formula	symmetry	method	volume [Å³/atom]
hexagonal Sc3Ru3BP2	P-62m	r²SCAN	14.1